| Crystal | Symmetry | System | Theory | Remark | Result |
|---|---|---|---|---|---|
| KLiMnCl6 | P312 | neutral interstitial oxygen (O_i), 27-atom cell | r²SCAN | - | net spin magnetization integrated over the cell 11 Bohr magnetons; maximum spin magnetic moment on a single atom 2.984 Bohr magnetons |
| Rb2AsH | Cmcm | strontium incorporated on the rubidium sublattice (Sr_Rb), 1 in 16 | r²SCAN+D3(BJ) | doubtful: the moment doesn't fit the electron count, so bands are partly filled on this k-mesh | net spin magnetization integrated over the cell 0.750 Bohr magnetons; maximum spin magnetic moment on a single atom 0.013 Bohr magnetons |
| Mn3Co5Ni2 | P4/mmm | Ir substituting for Co (site 3 of 3), 20% Ir | LDA | not the ground state; doubtful | net spin magnetization integrated over the cell 6.674 Bohr magnetons; maximum spin magnetic moment on a single atom 1.559 Bohr magnetons |
| spinel GeCu2O4 | I41/amd | Ru substituting for Cu, 1 in 8 | r²SCAN | doubtful: the moment doesn't fit the electron count, so bands are partly filled on this k-mesh | net spin magnetization integrated over the cell 2.377 Bohr magnetons; maximum spin magnetic moment on a single atom 1.928 Bohr magnetons |
| Bi2Ge3O9 | P6_3/m | boron incorporated on the germanium sublattice (B_Ge), 1 in 6 | TASK | - | net spin magnetization integrated over the cell 1 Bohr magnetons; maximum spin magnetic moment on a single atom 0.432 Bohr magnetons |
| ordered Ga0.375Al0.625N | Pm | magnesium incorporated on the aluminum sublattice (Mg_Al) (site 3 of 4), 1 in 10 | LDA | doubtful: the moment doesn't fit the electron count, so bands are partly filled on this k-mesh | net spin magnetization integrated over the cell 0.525 Bohr magnetons; maximum spin magnetic moment on a single atom 0.114 Bohr magnetons |
| Sn2TiO4 | P42/mbc | W substituting for Ti, 1 in 4 | MS0 | doubtful | net spin magnetization integrated over the cell 0.054 Bohr magnetons |
| cubic rubidium nickel trifluoride | Pm-3m | lithium incorporated on the nickel sublattice (Li_Ni), 1 in 6 | GGA-PBEsol | doubtful: the moment doesn't fit the electron count, so bands are partly filled on this k-mesh | net spin magnetization integrated over the cell 1.342 Bohr magnetons; maximum spin magnetic moment on a single atom 1.594 Bohr magnetons |